Compound	Symmetry	Case	Method	Remark	Result
gaseous PdO2⁻	-	doublet, anion of: palladium dioxide	ωB97X-D3(BJ)	a ground state's spin is unsure	Hirshfeld charge q(Pd) 0.18 e; lowest Hirshfeld (stockholder) charge at any one oxygen centre -0.60 e; most positive oxygen Hirshfeld atomic charge -0.58 e; Hirshfeld spin density on Pd 0.72; minimum stockholder (Hirshfeld) spin population at an individual O atom -0.62; maximum Hirshfeld net spin (α − β) at any one oxygen centre 0.91
substitutional nitrogen impurity (N_O) in amorphous InGaZnO4 prepared by melt quenching at 3 K/ps	-	parent site O, CN = 3: Ga (1.84 Å), In (2.06 Å), In (2.12 Å)	DD-PBE0	a learned potential made the glass; not checked against measurements, and a related check on crystals missed; a single hole may be bound too weakly; one site in one model	effective correlation energy U_eff 0.32 eV
clean NiAl(110) surface	-	surface Al atom (bonded to 6 Ni and 4 Al, and to O of the adsorbate; level with the adsorbate-free surface's top heavy atom; one of 2 alike) beside intact adsorbed OH, adsorbed at an areal density of 1.08/nm²	PBEsol ΔSCF on r2SCAN+rVV10 geometries	its lab check passed, but had no case like this; its calibration, in a metal, may not carry over	Al 2p3/2 binding energy (referenced to the Fermi level, calibrated to one measured line) 72.92 eV
RhSi	P213, No. 198	off-center O_Rh	PBEsol	not checked against measurements	formation energy relative to the most stable O site in the extreme Rh-rich limit, where a native defect has zero formation energy 1.39 eV; formation energy relative to the most stable O site in the extreme Si-rich limit, where a native defect has zero formation energy 0.00 eV; formation energy above that of the most favorable O site, for chemical potentials at the middle of their allowed range 0.00 eV
the reaction CH3NH* → CH3* + NH* on N-terminated ε-TaN(10-11)	-	-	r2SCAN+rVV10//rev-vdW-DF2	the same calculation in rev-vdW-DF2 missed its lab check	transition-state energy relative to the adsorbed reactant 1.38 eV
third intermediate in the aqueous cleavage of the Si-O bond of SiF2-O in the ring SiF2O(SiH2O)3 (a cluster model of SiO2) by acid hydrolysis with H3O⁺	-	3 further explicit waters, etchant at 1 mol/L, associative path; at this point: adduct	B3LYP-D4/C-PCM	-	d(Si–O) for the bond to the leaving group 1.921 Å
Si(100)-(2×1) with 0.5 ML NH2 and 0.5 ML H (one of each on every dimer, NH2 all on one side of the row)	-	band of the symmetric N-H stretch of NH2 bonded to Si (4 modes per cell) at the reacting site before the step N-H* + HfCl4 → N-HfCl3* + HCl, in-plane cell area of 1.2 nm²	PBEsol	not checked against measurements	IR intensity per cell with the field normal to the surface 16 km/mol
aqueous conversion of [MoO(HO2)(O2)2(H2O)]⁻ (roughly pentagonal bipyramidal, singlet, ligand bound by 5 O, protonated at O) to [MoO(HO2)(O2)2]⁻ (pentagonal pyramidal, singlet, ligand bound by 5 O, protonated at O)	-	balanced by liquid water; ligand, in any protonation state: peroxide	ωB97M-V/SMD//B3LYP-D4 with no outer waters	not checked against measurements	ΔG° at 25 °C -6.4 kJ/mol
TiSi2-type TiGe2	-	structure optimized with r2SCAN, axes chosen so that c > b > a	HSE06	-	ballistic-limit conductance per cross-sectional area, current crossing the (111) plane 0.523 ×10¹⁵ S/m²
phenol adsorbed on bare anatase TiO2(101)	-	molecular adsorption, coverage 0.86 nm⁻²	rev-vdW-DF2//r2SCAN+rVV10	-	energy of adsorption, negative when adsorption is favorable -0.98 eV
dissociation of CoO(OH)2 into Co(OH)2 and O in the gas phase	-	-	PBE0-D3(BJ)//ωB97X-D3(BJ)	not checked against measurements	bond cleavage energy at 0 K 2.28 eV
cuprite Cu2O	-	gold at the copper position, growth conditions chosen to minimise the dopant's formation energy, chemical potentials of -0.17 eV (Au) and 0 eV (Cu) referenced to the elements	r2SCAN with HSE06 band edges	not checked against measurements	E_f(q = 0, EF = E_VBM) 0.94 eV; defect formation energy at mid-gap 0.94 eV